We ran DFT-r2SCAN on tetragonal Cr1 Li2 Na1 O4(100) in #121 (film thickness 7.5 Å) and found that its vacuum work function is 4.7 eV.
We ran DFT-r2SCAN on Br substituting for O (2-fold site) in YC3O6H3 in R3m (1 in 12) (remark: doubtful) and found that its maximum atom-resolved spin moment is 0.189 μ_B.